| formula | system | functional | remark | segregation energy from the film's middle (negative if favorable) [eV per Ta] |
|---|---|---|---|---|
| 6-cation-layer rutile (P42/mnm) TiO2(110) slab in vacuum | 2×1 cell, bare, doped with 1 Ta for Ti and 1 N for O per 38 Å² cell, dopants in the second cation layer | r2SCAN+rVV10 | this method missed its lab check | -0.123 |
| unsupported 6-cation-layer ZrO2 (-111) slab cleaved from the monoclinic P21/c phase | bare, doped with 1 Ta for Zr and 1 N for O per 44 Å² cell, dopants in the second cation layer | r2SCAN on r2SCAN+rVV10 geometries | the same calculation in r2SCAN+rVV10 missed its lab check | -0.200 |